Calculated properties

Within r2SCAN+rVV10, C₄H₁₁BBrF₄N [No. 11] is found to have a ΔE(VB1–VB2) of 0.39 eV.
Within DFT-r2SCAN, Sc₂Pt₃Cu₄ [No. 12] is found to have a V/N of 14.6 A^3/atom.
Within DFT-r2SCAN, MgCdSnF6 [P312] is found to have a Vzz at the Sn nucleus of -0.24 ×10²¹ V/m², an asymmetry parameter η of the Sn EFG tensor of 0.00, a Vzz at the F nucleus of -5.40 ×10²¹ V/m² and an asymmetry parameter η of the F EFG tensor of 0.46.
Within DFT-r2SCAN, Co6Al5Ge [Cmmm] is found to have a maximum local spin magnetic moment μ_spin within a sphere of 0.71 μB.
Within DFT-r2SCAN, Y₂Al₃Ge₂ [No. 12] is found to have an unscreened plasma energy of the conduction electrons of 4.35 eV, a smallest eigenvalue of the unscreened plasma frequency tensor of 3.81 eV, a lowest volume plasmon energy Ep of 15.36 eV, a solar absorptivity of the opaque material of 40 %, a luminous transmittance of a 10 nm thick film of 16 % and a hyperbolic spectral bandwidth Δ(ħω) of 0.00 eV.
Within DFT-r2SCAN, CsBe₂H₅ [No. 213] is found to have a dE_g/dP of 5.2 meV/GPa, a theoretical dE_g/d ln V of -0.13 eV, a theoretical direct band gap deformation potential ∂Eg,dir/∂ln V of -0.50 eV and an inverse volume compressibility of 24.2 GPa.
Within r2SCAN+U, InTiMoO₆ [No. 102] is found to have a bulk modulus of 219 GPa.
HfZrGa [No. 69] was studied in DFT-r2SCAN, where its bulk modulus equals 119 GPa.
MnCoIr₂ [No. 119] was studied in DFT-r2SCAN, where its CIELAB lightness equals 83, its a* coordinate in CIELAB color space equals 1, its CIE 1976 b* coordinate equals -2 and its C*ab equals 2.
CsTl(SeH)₂ [No. 87] was studied in DFT-HSE06, where its theoretical direct band gap equals 2.55 eV, its theoretical Eg (with SOC) equals 2.34 eV and its theoretical Eg^dir (with SOC) equals 2.35 eV.
Within DFT-r2SCAN, NbCoAu [No. 63] is found to have a maximum local spin magnetic moment μ_spin within a sphere of 1.27 μB.
Within r2SCAN+rVV10, KInGa₂Br₈ [No. 147] is found to have a minimum Ga–Br interatomic distance of 2.33 Å, a minimum In–Br interatomic distance of 3.26 Å and a minimum K–Br interatomic distance of 3.83 Å.
Within r2SCAN shifted to the HSE06 gap, Ba₄GaNbO₈ [No. 14] is found to have a refractive index extrapolated to infinite wavelength of 1.96, a high-frequency dielectric constant of 3.82, a refractive index at 589 nm of 2.00, an optical birefringence (λ → ∞) of 0.027, a Δn at 589 nm of 0.029 and an Abbe value of 34.
Within DFT-r2SCAN, CoNb₄C₂S₄ [No. 10] is found to have a bulk modulus of 132 GPa.
Within DFT-r2SCAN, Y2NS [R3m] is found to have a Drude plasma energy ħΩ_p of 2.61 eV, an rms Fermi velocity ⟨v_F²⟩^(1/2) of 4.29 ×10⁵ m/s, a resistivity–mean free path product (ρλ) of 31.6 ×10⁻¹⁶ Ω m², a plasma frequency along the direction where it is lowest of 1.83 eV, a plasma frequency along the direction where it is highest of 2.92 eV and a ρλ along the most favorable axis of 25.7 ×10⁻¹⁶ Ω m².
Within DFT-r2SCAN, LaVAs3 [Pbcm] is found to have a La 5d projected DOS at the Fermi level (states/eV per La atom) of 0.20, a La 4f projected DOS at the Fermi level (states/eV per La atom) of 0.069, a V 3d projected DOS at the Fermi level (states/eV per V atom) of 0.82, an As 4s projected DOS at the Fermi level (states/eV per As atom) of 0.020 and an As 4p projected DOS at the Fermi level (states/eV per As atom) of 0.20.
Within DFT-HSE06, Pu₃Br₃Cl₄ [No. 220] is found to have a theoretical Eg of 0.00 eV.
BaRh₂GeAs [No. 107] was studied in DFT-r2SCAN, where its Vzz at the Ge nucleus equals -1.01 ×10²¹ V/m², its asymmetry parameter η of the Ge EFG tensor equals 0.00, its magnitude of the Ge quadrupole coupling constant equals 4.76 MHz, its max. NQR freq. (Ge) equals 0.794 MHz, its Vzz at the As nucleus equals -2.98 ×10²¹ V/m² and its asymmetry parameter η of the As EFG tensor equals 0.00.
Within DFT-r2SCAN, Sr₆N₃BrF₂ [No. 164] is found to have an electron DOS effective mass of 0.40 m0, an effective density of states in the conduction band at room temperature of 6.3e+18 cm^-3, an energy offset of the second conduction band from the first of 0.40 eV, a hole effective mass of 10 m0, a density-of-states mass md* for holes of 19 m0 and an effective density of states in the valence band at room temperature of 2.1e+21 cm^-3.
CsAlVF₆ [No. 74] was studied in DFT-HSE06, where its maximum magnitude of the atomic-sphere moment μ(V) equals 2.27 μB.
Within DFT-r2SCAN, terbium tantalate [No. 13] is found to have a hole effective mass at 38 degrees from the crystallographic c direction of 1.3 m0, a b-axis hole effective mass of 3.1 m0 and a mh* (38° from a*) of 4.0 m0.
Within DFT-r2SCAN, Co2Pt [I41/amd] is found to have a shortest Co–Co bond length of 2.51 Å and a minimum Co–Pt interatomic distance of 2.56 Å.
Cu₃Al [No. 223] was studied in DFT-r2SCAN, where its Cu 3d projected DOS at the Fermi level (states/eV per Cu atom) equals 0.086 and its Al 3p projected DOS at the Fermi level (states/eV per Al atom) equals 0.44.
C₁₀H₁₂O₃N₂ [No. 1] was studied in r2SCAN+rVV10, where its electron DOS effective mass equals 3.2 m0, its effective density of states in the conduction band at room temperature equals 1.4e+20 cm^-3, its energy offset of the second conduction band from the first equals 0.32 eV, its hole effective mass equals 9.4 m0, its density-of-states mass md* for holes equals 12 m0 and its effective density of states in the valence band at room temperature equals 1e+21 cm^-3.